DFT results

When Si0.5Ge0.5 (alloy, amorphous) is measured, the optical gap is 1.43 eV (film, hydrogenated a-Si,Ge:H, about 50 at.% Ge, magnetron sputtered, Tauc plot). We ran TASK on SiGe [Pmma] and found that its calculated VBM–CBM gap is 0.85 eV.